Relaxed structures from a DFT study of the reaction Zr-O + CH3OH → Zr-OCH3 + H-O of one molecule with one Zr-O bond in amorphous ZrO2

They can include metastable forms, forms that only their symmetry keeps from distorting, and reference structures, such as a clean host or a free molecule. Many lattices were held, and may come from another functional. Learned potentials proposed many of the starting structures, and made any amorphous part.

A cell of the film after the reaction (1 C, 4 H, 73 O and 36 Zr atoms), relaxed in r2SCAN+rVV10:
114
Lattice="10.8604 0.1515 -0.11 0.1508 10.7587 0.045 -0.1126 0.0447 11.4632" pbc="T T T"
O 2.07 2.854 0.141
O 10.088 8.636 0.08
Zr 8.065 9.036 0.141
O 10.148 2.929 0.229
O 0.125 0.393 0.345
Zr 10.369 4.983 0.387
Zr 6.83 5.557 0.446
H 2.125 4.884 0.615
H 3.647 4.139 0.749
Zr 3.333 7.331 0.789
C 3.105 3.235 1.047
O 1.617 5.625 0.967
O 6.586 10.181 0.976
H 3.849 2.451 1.126
O 6.058 3.584 1.068
O 7.62 7.388 1.169
Zr 4.566 10.377 1.217
O 1.632 8.672 1.519
Zr 0.762 1.737 1.682
O 8.523 4.718 1.686
O 8.934 10.096 1.743
O 2.625 0.607 1.934
O 10.339 6.626 1.858
H 2.671 3.432 2.036
Zr 10.482 8.754 2.252
O 0.271 3.837 2.357
O 4.27 8.638 2.382
O 6.114 5.873 2.548
O 5.263 0.91 2.708
Zr 7.27 0.19 2.809
O 3.088 6.603 2.796
O 10.11 1.562 2.856
O 7.56 2.253 2.95
Zr 8.407 6.378 3.005
Zr 1.203 5.682 3.118
Zr 6.064 3.709 3.16
Zr 9.318 3.394 3.324
Zr 3.508 1.476 3.644
O 4.198 3.369 3.594
O 9.079 8.202 3.569
Zr 2.42 8.769 3.561
O 6.519 9.263 3.731
O 0.676 9.991 3.699
Zr 5.285 7.417 3.92
O 0.856 7.489 3.936
O 1.606 2.195 3.994
O 7.745 4.61 4.112
O 10.081 5.436 4.171
O 3.521 10.292 4.473
O 8.645 10.68 4.584
O 7.236 6.94 4.684
Zr 10.399 0.649 4.827
O 1.792 5.05 5.016
O 3.478 7.817 5.096
O 9.586 2.612 5.189
O 5.049 5.809 5.199
Zr 7.912 8.83 5.261
O 6.205 3.301 5.448
O 3.615 1.706 5.756
Zr 1.982 3.09 5.841
Zr 6.923 5.218 5.942
Zr 10.628 6.052 6.044
O 9.606 7.788 6.15
O 5.781 8.598 6.101
Zr 4.496 10.183 6.236
Zr 3.312 6.169 6.346
O 5.866 0.724 6.546
O 0.707 1.516 6.478
O 10.637 10.173 6.651
O 3.541 4.116 6.759
O 8.938 4.834 6.766
Zr 5.082 2.694 6.932
O 1.446 6.724 7.064
O 0.662 4.095 7.185
O 7.881 9.539 7.193
Zr 9.845 3.008 7.261
O 7.441 6.741 7.361
O 2.97 10.182 7.537
O 8.664 1.412 7.776
O 6.079 4.505 7.779
O 4.49 6.899 7.925
Zr 9.68 8.797 8.014
Zr 0.941 0.154 8.052
Zr 6.244 8.067 8.213
Zr 7.107 0.383 8.36
O 2.845 1.895 8.386
O 9.924 6.752 8.53
O 5.367 9.894 8.553
O 5.585 1.773 8.794
Zr 8.157 5.402 8.92
O 0.756 8.631 8.853
O 0.311 2.056 9.013
O 2.73 5.293 8.993
O 8.99 3.582 9.096
Zr 1.109 6.545 9.142
Zr 3.772 0.3 9.35
Zr 4.809 5.37 9.38
O 10.233 10.567 9.398
Zr 2.047 3.412 9.542
O 7.816 9.166 9.536
O 6.462 6.734 9.783
O 2.059 10.722 9.99
O 4.13 3.547 10.063
Zr 9.601 1.709 10.186
O 6.625 4.345 10.214
O 0.497 4.813 10.162
O 7.574 1.251 10.381
O 1.894 7.531 10.707
Zr 5.894 2.53 10.785
O 8.681 5.816 10.844
Zr 0.821 9.384 10.911
O 4.464 1.061 11.115
O 3.94 9.123 11.256
O 4.595 6.078 11.419

A cell of the film with the gas or its products, at a minimum along the reaction's path (1 C, 4 H, 73 O and 36 Zr atoms), relaxed in r2SCAN+rVV10:
114
Lattice="10.8604 0.1515 -0.11 0.1508 10.7587 0.045 -0.1126 0.0447 11.4632" pbc="T T T"
O 4.835 6.305 0.004
O 1.802 2.595 0.133
H 3.551 5.36 0.133
O 10.099 8.818 0.21
Zr 8.103 9.283 0.305
O 9.979 3.078 0.423
O 0.065 0.505 0.469
O 2.745 4.896 0.496
Zr 10.332 5.083 0.458
Zr 6.906 5.769 0.554
Zr 3.514 7.7 0.794
O 6.163 3.811 1.216
O 6.699 10.514 1.157
H 3.791 3.28 1.283
O 7.664 7.609 1.3
Zr 4.699 10.693 1.404
C 3.319 4.207 1.605
O 1.742 9.051 1.572
Zr 0.878 1.833 1.718
O 8.584 4.967 1.801
O 10.593 6.783 1.84
O 9.029 10.32 1.907
O 2.765 0.854 2.125
H 4.025 4.875 2.081
H 2.538 3.962 2.326
Zr 10.588 8.987 2.336
O 0.398 4.065 2.389
O 2.879 6.811 2.533
O 4.388 8.843 2.478
O 6.164 6.107 2.688
O 5.357 1.114 2.936
Zr 7.421 0.453 2.978
O 10.183 1.792 2.99
O 7.642 2.503 3.082
Zr 8.485 6.598 3.114
Zr 1.234 5.871 3.24
Zr 6.138 3.928 3.321
Zr 9.421 3.607 3.414
O 9.198 8.394 3.634
Zr 2.501 8.996 3.609
O 0.792 10.247 3.747
O 6.682 9.489 3.845
Zr 3.581 1.645 3.874
O 4.301 3.503 3.887
O 0.943 7.736 4.009
Zr 5.46 7.719 4.088
O 1.672 2.354 4.239
O 7.836 4.833 4.207
O 10.168 5.662 4.255
O 3.613 10.432 4.663
O 8.813 10.887 4.74
O 7.385 7.169 4.805
Zr 10.585 0.939 4.91
O 3.559 7.868 5.011
O 1.882 5.254 5.129
O 9.696 2.85 5.289
O 5.202 6.016 5.302
Zr 8.05 9.062 5.389
O 6.364 3.498 5.584
O 3.718 1.861 6.008
Zr 2.088 3.32 6.045
Zr 7.053 5.429 6.049
Zr 10.748 6.217 6.176
O 9.753 8.004 6.162
O 5.867 8.826 6.163
Zr 3.435 6.368 6.42
Zr 4.615 10.458 6.451
O 0.792 1.771 6.645
O 6.052 0.942 6.651
O 10.899 10.361 6.724
O 3.686 4.335 6.914
O 9.028 5.03 6.864
Zr 5.247 2.881 7.063
O 1.571 6.914 7.177
O 0.721 4.327 7.277
Zr 9.917 3.199 7.39
O 7.531 6.951 7.447
O 8.043 9.65 7.406
O 3.044 10.406 7.706
O 8.738 1.609 7.881
O 6.232 4.689 7.899
O 4.589 7.103 7.991
Zr 9.977 8.999 7.952
Zr 1.081 0.44 8.231
Zr 6.358 8.285 8.335
Zr 7.207 0.56 8.531
O 10.066 6.912 8.518
O 5.395 10.107 8.554
O 2.875 2.052 8.688
O 5.668 1.938 8.936
Zr 8.249 5.615 9.007
O 0.923 8.754 9.029
O 0.34 2.271 9.132
O 9.071 3.805 9.216
O 2.847 5.503 9.216
Zr 1.219 6.675 9.278
Zr 4.932 5.533 9.406
O 10.295 10.711 9.451
Zr 3.849 0.436 9.579
O 6.556 6.912 9.836
O 7.577 9.479 9.8
Zr 2.148 3.56 9.976
O 1.962 0.098 10.127
O 4.294 3.756 10.227
Zr 9.68 1.894 10.314
O 6.739 4.55 10.341
O 0.528 5.023 10.353
O 7.668 1.457 10.49
Zr 5.999 2.747 10.929
O 8.731 6.064 10.942
O 1.871 7.592 10.995
Zr 0.825 9.545 11.02
O 4.524 1.341 11.308
O 4.113 9.467 11.304

A cell of the film with the gas or its products, at a minimum along the reaction's path (1 C, 4 H, 73 O and 36 Zr atoms), relaxed in r2SCAN+rVV10:
114
Lattice="10.8604 0.1515 -0.11 0.1508 10.7587 0.045 -0.1126 0.0447 11.4632" pbc="T T T"
O 4.874 6.325 0.038
O 1.91 2.81 0.067
H 1.877 5.246 0.21
O 10.153 8.815 0.209
Zr 8.143 9.245 0.293
O 0.162 0.556 0.427
O 10.024 3.064 0.389
Zr 10.268 5.08 0.485
Zr 6.881 5.771 0.556
H 3.689 3.926 0.846
Zr 3.509 7.622 0.875
O 2.366 5.544 1.055
O 6.705 10.442 1.128
O 6.131 3.776 1.196
O 7.703 7.579 1.306
Zr 4.693 10.664 1.375
Zr 0.937 1.948 1.639
C 3.276 4.563 1.616
O 1.753 8.949 1.619
O 8.563 4.915 1.811
O 10.582 6.76 1.859
O 9.055 10.291 1.895
O 2.777 0.918 2.052
H 4.042 5.12 2.132
H 2.729 3.959 2.348
O 0.399 4.049 2.369
Zr 10.606 8.942 2.36
O 4.411 8.886 2.478
O 6.187 6.068 2.685
O 5.394 1.117 2.878
O 3.123 6.938 2.893
Zr 7.405 0.386 2.953
O 10.31 1.774 2.986
O 7.719 2.436 3.054
Zr 8.489 6.557 3.125
Zr 1.309 5.86 3.205
Zr 6.215 3.86 3.276
Zr 9.475 3.565 3.417
O 9.197 8.356 3.652
Zr 2.531 8.953 3.682
Zr 3.614 1.673 3.816
O 4.372 3.514 3.794
O 6.664 9.447 3.845
O 0.797 10.159 3.814
O 0.942 7.664 4.026
Zr 5.41 7.655 4.072
O 1.758 2.471 4.164
O 7.867 4.79 4.222
O 10.21 5.607 4.232
O 3.641 10.476 4.6
O 8.794 10.849 4.724
O 7.358 7.127 4.793
Zr 10.547 0.866 4.9
O 1.89 5.258 5.132
O 3.592 8.01 5.223
O 9.69 2.804 5.289
O 5.164 6.015 5.322
Zr 8.033 9.013 5.388
O 6.355 3.478 5.591
O 3.73 1.869 5.944
Zr 2.108 3.295 6.004
Zr 7.038 5.399 6.045
Zr 10.772 6.197 6.139
O 9.743 7.952 6.196
O 5.917 8.799 6.184
Zr 4.611 10.39 6.393
Zr 3.433 6.369 6.473
O 0.812 1.719 6.588
O 6.023 0.907 6.652
O 10.844 10.327 6.732
O 3.681 4.31 6.908
O 9.042 5.014 6.855
Zr 5.226 2.859 7.066
O 1.554 6.916 7.177
O 0.752 4.298 7.306
Zr 9.937 3.184 7.363
O 7.549 6.933 7.446
O 8.049 9.662 7.38
O 3.054 10.338 7.661
O 8.747 1.621 7.916
O 6.221 4.692 7.911
O 4.588 7.098 8.041
Zr 9.928 8.962 7.993
Zr 1.086 0.37 8.175
Zr 6.368 8.259 8.338
Zr 7.208 0.545 8.514
O 2.941 1.997 8.574
O 10.076 6.896 8.602
O 5.418 10.076 8.563
O 5.686 1.932 8.926
Zr 8.223 5.585 9.001
O 0.925 8.783 8.999
O 0.381 2.229 9.089
O 9.149 3.818 9.228
O 2.827 5.47 9.157
Zr 1.236 6.721 9.272
Zr 4.902 5.542 9.477
O 10.296 10.697 9.464
Zr 3.867 0.378 9.554
Zr 2.162 3.49 9.75
O 6.569 6.9 9.845
O 7.654 9.442 9.768
O 1.971 0.117 10.078
O 4.247 3.737 10.219
Zr 9.688 1.872 10.277
O 6.726 4.53 10.342
O 7.675 1.445 10.491
O 0.696 5.115 10.543
Zr 5.993 2.718 10.915
O 8.709 6.047 10.939
O 1.945 7.662 10.937
Zr 0.875 9.555 11.027
O 4.541 1.296 11.256
O 4.074 9.425 11.315

A cell of the film after the reaction (1 C, 4 H, 73 O and 36 Zr atoms), relaxed in r2SCAN+rVV10:
114
Lattice="10.8604 0.1515 -0.11 0.1508 10.7587 0.045 -0.1126 0.0447 11.4632" pbc="T T T"
O 1.85 2.841 0.069
O 4.79 6.103 0.077
O 10.146 8.845 0.221
O 10.039 3.114 0.343
Zr 8.127 9.259 0.299
O 0.138 0.561 0.412
H 4.453 5.25 0.418
Zr 10.513 5.112 0.481
Zr 7.041 5.708 0.516
H 3.31 3.863 1.032
Zr 3.334 7.609 0.985
O 6.663 10.409 1.142
O 6.104 3.8 1.162
O 2.112 5.581 1.209
O 7.722 7.564 1.266
Zr 4.643 10.605 1.336
Zr 0.9 1.94 1.637
O 1.751 8.914 1.667
C 3.037 4.636 1.753
O 8.612 4.926 1.772
O 10.541 6.794 1.908
O 9.021 10.313 1.901
O 2.742 0.933 2.014
H 3.906 5.137 2.172
O 0.355 4.017 2.412
Zr 10.583 8.966 2.373
H 2.609 4.086 2.611
O 6.201 6.075 2.641
O 4.351 8.911 2.562
O 5.338 1.066 2.855
Zr 7.349 0.386 2.956
O 10.274 1.765 2.97
O 7.672 2.444 3.011
O 3.167 6.947 3.044
Zr 8.52 6.568 3.107
Zr 6.207 3.903 3.253
Zr 1.288 5.867 3.252
Zr 9.45 3.564 3.394
O 9.164 8.389 3.646
O 4.375 3.518 3.744
Zr 3.581 1.691 3.78
Zr 2.509 8.962 3.762
O 0.766 10.175 3.798
O 6.609 9.452 3.88
Zr 5.391 7.628 4.028
O 0.927 7.671 4.087
O 1.738 2.481 4.205
O 7.875 4.816 4.191
O 10.215 5.605 4.252
O 3.549 10.537 4.621
O 8.754 10.858 4.728
O 7.35 7.132 4.777
Zr 10.509 0.875 4.888
O 1.912 5.243 5.177
O 9.641 2.797 5.269
O 5.152 6.009 5.293
O 3.638 8.109 5.316
Zr 8.007 9.018 5.397
O 6.388 3.494 5.523
O 3.754 1.906 5.906
Zr 7.057 5.423 6.023
Zr 2.124 3.275 6.063
Zr 10.777 6.195 6.156
O 9.72 7.945 6.166
O 5.956 8.774 6.243
Zr 4.612 10.324 6.339
Zr 3.426 6.374 6.452
O 6.017 0.87 6.614
O 0.763 1.721 6.581
O 10.857 10.317 6.697
O 9.04 5.018 6.84
O 3.726 4.332 6.95
Zr 5.266 2.846 6.974
O 1.562 6.927 7.181
Zr 9.917 3.165 7.333
O 0.736 4.287 7.313
O 8.058 9.641 7.411
O 7.529 6.915 7.485
O 3.047 10.415 7.606
O 8.725 1.581 7.867
O 6.246 4.652 7.861
Zr 9.95 8.954 7.946
O 4.602 7.07 8.027
Zr 1.056 0.377 8.166
Zr 6.354 8.256 8.377
Zr 7.191 0.531 8.5
O 2.846 2.098 8.471
O 10.08 6.914 8.544
O 5.384 10.08 8.555
O 5.646 1.949 8.88
Zr 8.291 5.574 8.998
O 0.936 8.807 8.98
O 0.347 2.216 9.087
O 9.088 3.76 9.162
O 2.851 5.501 9.196
Zr 4.95 5.45 9.347
Zr 1.246 6.716 9.278
Zr 3.854 0.554 9.381
O 10.294 10.701 9.454
Zr 2.079 3.567 9.771
O 7.592 9.438 9.79
O 6.519 6.849 9.902
O 2.035 0.111 10.069
Zr 9.657 1.896 10.272
O 4.223 3.727 10.251
O 6.758 4.478 10.303
O 0.555 5.036 10.28
O 7.641 1.436 10.47
Zr 5.956 2.698 10.917
O 8.818 5.99 10.922
O 1.827 7.655 10.974
Zr 0.847 9.579 10.987
O 4.545 1.213 11.193
O 4.087 9.194 11.443

A cell of the film with the gas or its products, at a minimum along the reaction's path (1 C, 4 H, 73 O and 36 Zr atoms), relaxed in r2SCAN+rVV10:
114
Lattice="10.8604 0.1515 -0.11 0.1508 10.7587 0.045 -0.1126 0.0447 11.4632" pbc="T T T"
O 1.887 2.825 0.003
O 4.857 6.343 -0.014
O 10.157 8.817 0.142
H 1.862 5.252 0.152
Zr 8.152 9.237 0.202
O 9.997 3.073 0.341
O 0.158 0.573 0.381
Zr 10.248 5.089 0.429
Zr 6.864 5.789 0.5
H 3.628 3.894 0.821
Zr 3.487 7.634 0.817
O 2.353 5.554 0.995
O 6.69 10.414 1.028
O 6.126 3.792 1.13
O 7.708 7.595 1.246
Zr 4.679 10.666 1.301
Zr 0.933 1.966 1.593
C 3.259 4.58 1.572
O 1.733 8.964 1.568
O 8.548 4.921 1.763
O 10.564 6.772 1.803
O 9.04 10.28 1.815
O 2.767 0.925 1.989
H 4.056 5.135 2.04
H 2.722 4.021 2.349
O 0.38 4.065 2.307
Zr 10.594 8.943 2.299
O 4.394 8.898 2.417
O 6.183 6.085 2.625
O 5.389 1.116 2.795
O 3.107 6.952 2.833
Zr 7.386 0.378 2.867
O 10.314 1.781 2.943
O 7.717 2.433 2.987
Zr 1.298 5.87 3.146
Zr 8.477 6.565 3.069
Zr 6.229 3.869 3.205
Zr 9.47 3.566 3.364
O 9.2 8.36 3.608
Zr 2.514 8.969 3.623
Zr 3.615 1.696 3.743
O 4.389 3.526 3.71
O 6.655 9.442 3.772
O 0.775 10.163 3.784
O 0.928 7.672 3.971
Zr 5.394 7.666 4.011
O 1.776 2.532 4.065
O 7.861 4.797 4.172
O 10.2 5.619 4.178
O 3.633 10.496 4.532
O 8.756 10.861 4.64
O 7.343 7.134 4.738
Zr 10.499 0.849 4.87
O 1.888 5.284 5.066
O 9.672 2.81 5.24
O 3.568 8.028 5.161
O 5.146 6.034 5.267
Zr 8.034 9.018 5.323
O 6.338 3.493 5.539
O 3.706 1.896 5.866
Zr 2.086 3.312 5.927
Zr 7.017 5.411 5.989
Zr 10.742 6.244 6.078
O 5.877 8.812 6.119
O 9.717 7.98 6.206
Zr 4.579 10.407 6.321
Zr 3.403 6.384 6.407
O 0.815 1.716 6.509
O 5.973 0.928 6.604
O 10.73 10.366 6.722
O 3.65 4.33 6.844
O 9.024 5.042 6.806
Zr 5.192 2.889 7.01
O 1.533 6.924 7.128
O 0.73 4.318 7.23
Zr 9.925 3.213 7.305
O 7.987 9.733 7.252
O 7.538 6.96 7.387
O 3.049 10.351 7.608
O 8.726 1.651 7.854
O 6.19 4.725 7.851
O 4.559 7.116 7.979
Zr 1.035 0.358 8.1
Zr 9.78 8.984 8.076
Zr 6.331 8.268 8.251
Zr 7.192 0.576 8.427
O 2.952 2.034 8.507
O 10.021 6.921 8.61
O 5.448 10.094 8.582
O 5.688 1.981 8.859
Zr 8.196 5.606 8.949
O 0.862 8.799 8.936
O 0.363 2.239 9.016
O 2.801 5.493 9.109
O 9.129 3.838 9.177
Zr 1.199 6.749 9.214
Zr 4.871 5.569 9.427
O 10.289 10.734 9.43
Zr 3.842 0.418 9.481
O 7.874 9.357 9.6
Zr 2.142 3.511 9.686
O 6.539 6.938 9.789
O 1.951 0.137 9.998
Zr 9.67 1.896 10.221
O 4.226 3.761 10.172
O 6.699 4.558 10.278
O 7.657 1.425 10.428
O 0.675 5.129 10.487
Zr 5.977 2.738 10.847
O 8.677 6.053 10.894
O 1.928 7.682 10.871
Zr 0.875 9.583 10.976
O 4.532 1.312 11.189
O 4.03 9.436 11.258

A cell of the film with the gas or its products, at a minimum along the reaction's path (1 C, 4 H, 73 O and 36 Zr atoms), relaxed in r2SCAN+rVV10:
114
Lattice="10.8604 0.1515 -0.11 0.1508 10.7587 0.045 -0.1126 0.0447 11.4632" pbc="T T T"
O 1.698 2.873 0.045
O 10.203 8.771 0.205
Zr 8.158 9.259 0.218
Zr 10.509 4.872 0.322
O 9.925 2.966 0.364
O 0.207 0.458 0.473
Zr 6.985 5.733 0.472
H 10.457 7.396 0.824
Zr 3.462 7.498 0.843
H 3.218 3.721 1.076
O 6.157 3.785 1.133
O 2.207 5.55 1.085
O 6.669 10.358 1.054
O 7.762 7.565 1.185
Zr 4.654 10.586 1.265
O 10.571 6.769 1.621
O 1.759 8.9 1.596
Zr 0.947 1.888 1.678
C 3.136 4.636 1.66
O 8.626 4.918 1.746
H 4.12 5.082 1.774
O 9.028 10.382 1.781
O 2.789 0.891 1.968
O 0.387 4.012 2.328
O 4.421 8.846 2.416
Zr 10.636 9.19 2.372
O 6.235 6.086 2.606
H 2.856 4.322 2.688
O 5.381 1.087 2.76
Zr 7.361 0.386 2.879
O 10.262 1.761 2.933
O 3.199 6.923 2.922
O 7.682 2.441 3
Zr 8.494 6.575 3.032
Zr 1.351 5.873 3.09
Zr 6.216 3.896 3.216
Zr 9.443 3.581 3.311
O 9.216 8.39 3.519
Zr 2.577 8.924 3.638
Zr 3.644 1.645 3.735
O 4.383 3.494 3.727
O 6.665 9.443 3.788
O 0.867 10.248 3.768
O 0.934 7.696 3.902
O 1.755 2.412 4.045
Zr 5.421 7.635 4.004
O 10.217 5.671 4.078
O 7.881 4.805 4.161
O 3.697 10.459 4.521
O 8.803 10.848 4.638
O 7.384 7.132 4.722
Zr 10.533 0.921 4.87
O 1.884 5.258 5.016
O 9.699 2.837 5.216
O 3.608 8.028 5.219
O 5.178 6.016 5.264
Zr 8.049 9.014 5.322
O 6.372 3.48 5.518
O 3.723 1.865 5.858
Zr 2.106 3.303 5.884
Zr 7.053 5.402 5.997
Zr 10.794 6.198 6.005
O 9.761 7.96 6.112
O 5.952 8.789 6.136
Zr 4.632 10.361 6.322
O 0.822 1.736 6.521
Zr 3.46 6.368 6.461
O 6.021 0.903 6.577
O 10.855 10.347 6.663
O 3.669 4.305 6.78
O 9.069 5.036 6.793
Zr 5.215 2.871 6.974
O 1.554 6.912 7.084
O 0.745 4.302 7.154
Zr 9.945 3.196 7.304
O 8.065 9.657 7.316
O 7.558 6.922 7.391
O 3.068 10.382 7.593
O 8.775 1.575 7.818
O 6.174 4.691 7.828
Zr 9.954 8.973 7.927
O 4.624 7.11 8.014
Zr 1.09 0.391 8.111
Zr 6.407 8.257 8.296
Zr 7.204 0.555 8.428
O 2.924 2.056 8.511
O 5.43 10.072 8.512
O 10.058 6.962 8.558
O 5.659 1.946 8.85
O 0.966 8.799 8.928
O 0.366 2.231 9.022
O 2.864 5.476 9.038
Zr 8.301 5.598 8.959
O 9.101 3.757 9.14
Zr 1.244 6.702 9.19
Zr 3.87 0.447 9.427
Zr 4.928 5.542 9.454
O 10.318 10.68 9.451
Zr 2.141 3.538 9.745
O 7.682 9.445 9.7
O 6.665 6.88 9.809
O 1.975 0.176 10.013
Zr 9.68 1.832 10.207
O 4.219 3.756 10.238
O 0.579 5.001 10.158
O 6.736 4.508 10.26
O 7.661 1.427 10.403
Zr 5.971 2.72 10.867
O 8.849 5.921 10.894
O 1.873 7.594 10.898
Zr 0.968 9.549 10.97
O 4.548 1.258 11.174
O 3.937 9.359 11.269
O 4.798 6.371 11.433

A cell of the film after the reaction (1 C, 4 H, 73 O and 36 Zr atoms), relaxed in r2SCAN+rVV10:
114
Lattice="10.8604 0.1515 -0.11 0.1508 10.7587 0.045 -0.1126 0.0447 11.4632" pbc="T T T"
Zr 8.134 9.193 0.118
O 9.88 2.889 0.287
Zr 10.365 4.871 0.28
O 10.163 8.851 0.305
Zr 6.876 5.72 0.433
O 0.331 0.282 0.719
Zr 3.285 7.318 0.912
O 6.45 10.04 0.952
H 3.225 3.616 1.06
O 6.064 3.755 1.091
O 2.136 5.393 1.089
O 7.748 7.503 1.116
H 10.558 7.452 1.057
Zr 4.496 10.459 1.206
O 8.762 10.703 1.425
Zr 0.971 1.96 1.637
O 10.564 6.607 1.613
C 3.082 4.513 1.664
O 8.559 4.882 1.688
H 4.049 4.992 1.811
O 1.506 8.819 1.845
O 2.738 0.943 1.92
Zr 10.507 9.945 2.231
O 0.281 3.909 2.3
O 4.31 8.707 2.392
O 6.138 6.086 2.528
O 5.266 0.999 2.605
H 2.795 4.176 2.688
Zr 7.182 0.354 2.752
O 10.267 1.536 2.893
O 7.597 2.416 2.938
Zr 8.615 6.637 2.912
O 3.003 6.814 2.945
Zr 1.268 5.707 3.148
Zr 6.194 3.962 3.168
O 9.308 8.542 3.225
Zr 9.352 3.487 3.261
Zr 3.575 1.622 3.702
O 4.421 3.422 3.727
O 6.61 9.429 3.729
Zr 2.35 8.756 3.76
Zr 5.423 7.66 3.93
O 1.734 2.411 4.072
O 7.893 4.848 4.053
O 10.208 5.58 4.055
O 0.801 10.118 4.066
O 0.978 7.364 4.421
O 3.599 10.415 4.437
O 8.711 10.856 4.486
O 7.453 7.178 4.596
Zr 10.421 0.874 4.972
O 2 5.086 5.036
O 9.6 2.814 5.16
O 5.208 5.992 5.169
O 3.665 8.02 5.203
Zr 8.063 9.043 5.255
O 6.486 3.5 5.434
O 3.728 1.828 5.82
Zr 7.104 5.457 5.9
Zr 10.846 6.379 5.906
Zr 2.104 3.217 6.002
O 9.7 8.023 6.143
O 5.91 8.792 6.074
Zr 4.526 10.329 6.217
Zr 3.417 6.308 6.316
O 5.952 0.877 6.491
O 0.696 1.73 6.523
O 9.043 5.106 6.748
Zr 5.275 2.915 6.823
O 10.629 10.39 6.768
O 3.715 4.299 6.856
O 1.586 6.898 7.122
Zr 9.88 3.28 7.229
O 0.708 4.321 7.154
O 7.954 9.739 7.192
O 7.516 6.991 7.327
O 2.976 10.435 7.519
O 6.239 4.724 7.75
O 8.646 1.634 7.772
O 4.55 7.042 7.926
Zr 0.924 0.402 8.147
Zr 9.708 9.023 8.123
Zr 6.274 8.243 8.191
Zr 7.079 0.572 8.306
O 2.69 2.178 8.283
O 5.357 10.084 8.542
O 9.924 7.022 8.621
O 5.521 2.01 8.719
Zr 8.153 5.612 8.887
O 0.221 2.272 8.984
O 0.851 8.826 8.995
O 8.955 3.771 9.065
Zr 3.769 0.676 9.18
O 2.746 5.506 9.162
Zr 1.106 6.729 9.201
Zr 4.817 5.506 9.383
O 7.866 9.315 9.526
O 10.243 10.782 9.511
Zr 1.968 3.588 9.67
O 6.524 6.888 9.745
O 1.945 0.263 9.959
Zr 9.44 1.918 10.068
O 0.41 4.977 10.106
O 4.081 3.669 10.176
O 6.586 4.49 10.211
O 7.45 1.408 10.301
Zr 5.797 2.703 10.833
O 8.702 5.873 10.839
O 4.508 1.073 11.048
O 1.595 7.446 11.028
Zr 1.11 9.518 11.046
O 1.534 2.886 11.433
O 4.667 6.349 11.384
O 3.3 9.269 11.443

A cell of the film after the gas was taken out (72 O and 36 Zr atoms), relaxed in r2SCAN+rVV10:
108
Lattice="10.8604 0.1515 -0.11 0.1508 10.7587 0.045 -0.1126 0.0447 11.4632" pbc="T T T"
O 10.16 8.829 0.139
Zr 8.154 9.276 0.212
O 2.021 2.911 0.255
O 0.182 0.586 0.391
O 10.044 3.08 0.355
Zr 10.307 5.101 0.41
Zr 6.901 5.795 0.482
Zr 3.531 7.559 0.72
O 6.098 3.852 1.139
O 6.684 10.422 1.069
O 7.723 7.618 1.229
Zr 4.68 10.621 1.314
O 1.749 9.008 1.541
Zr 0.924 1.957 1.652
O 8.559 4.941 1.749
O 10.545 6.756 1.804
O 9.044 10.299 1.821
O 2.738 0.774 2.093
O 2.813 6.304 2.1
O 0.383 4.058 2.345
Zr 10.612 8.926 2.263
O 4.322 8.721 2.403
O 6.182 6.146 2.617
O 5.356 1.08 2.843
Zr 7.41 0.442 2.879
O 10.219 1.8 2.94
O 7.613 2.502 2.981
Zr 8.498 6.583 3.063
Zr 6.09 3.991 3.191
Zr 1.261 5.783 3.18
Zr 9.389 3.578 3.366
O 4.199 3.595 3.532
O 9.246 8.376 3.609
Zr 2.489 9.127 3.559
Zr 3.601 1.715 3.745
O 1.053 7.705 3.838
O 6.685 9.474 3.772
O 0.746 10.216 3.769
Zr 5.462 7.737 4.029
O 1.69 2.401 4.157
O 7.815 4.821 4.152
O 10.153 5.652 4.233
O 8.626 0.141 4.602
O 3.65 10.472 4.603
O 7.394 7.167 4.753
O 3.52 7.835 4.849
Zr 10.529 0.921 4.88
O 1.885 5.256 5.092
O 5.198 6.039 5.244
O 9.648 2.834 5.258
Zr 8.091 9.05 5.314
O 6.226 3.526 5.47
O 3.735 1.928 5.873
Zr 2.077 3.313 5.981
Zr 7.035 5.414 5.973
Zr 10.724 6.239 6.137
O 5.798 8.822 6.094
O 9.759 8.023 6.194
Zr 3.418 6.378 6.328
Zr 4.63 10.496 6.378
O 6.037 0.989 6.625
O 0.787 1.763 6.585
O 10.769 10.396 6.743
O 9.012 5.028 6.826
O 3.663 4.361 6.853
Zr 5.212 2.92 7.035
O 1.574 6.903 7.135
O 0.711 4.335 7.238
Zr 9.931 3.214 7.35
O 7.981 9.721 7.255
O 7.536 6.964 7.365
O 3.064 10.41 7.629
O 6.234 4.691 7.841
O 8.752 1.631 7.897
O 4.564 7.087 7.939
Zr 9.825 9.012 8.062
Zr 1.058 0.406 8.155
Zr 6.329 8.262 8.231
Zr 7.203 0.573 8.468
O 10.039 6.913 8.536
O 2.926 2.07 8.582
O 5.449 10.105 8.551
O 5.671 1.949 8.904
Zr 8.215 5.609 8.944
O 0.885 8.773 8.966
O 0.384 2.272 9.109
O 9.109 3.826 9.187
O 2.822 5.469 9.183
Zr 1.209 6.695 9.222
Zr 4.892 5.544 9.4
O 10.323 10.736 9.445
Zr 3.866 0.442 9.511
O 7.858 9.383 9.612
O 6.56 6.929 9.757
Zr 2.166 3.544 9.891
O 1.975 0.145 10.042
O 4.269 3.75 10.186
Zr 9.671 1.891 10.256
O 6.729 4.547 10.281
O 0.617 5.064 10.411
O 7.654 1.415 10.47
Zr 5.959 2.752 10.892
O 8.715 6.061 10.88
O 1.901 7.615 10.903
Zr 0.896 9.572 10.983
O 4.082 9.452 11.222
O 4.518 1.312 11.263
O 4.777 6.346 11.384
